| formula | space group | case | theory | remark | vertical emission energy if radiative (electron capture at charge +1) [eV] | vertical photoionization energy (electron release from charge 0) [eV] |
|---|---|---|---|---|---|---|
| monoclinic HfO2 | P21/c | As on O's site, on the O site with 3 Hf neighbours at a mean 2.08 Å, net spin 0 μB at charge +1 and 1 μB at charge 0 | HISS | it has rearranged away from the named sites; a lower electronic state was found; one charge is never the lowest (negative U); such values missed their lab check | 0.43 | 4.24 |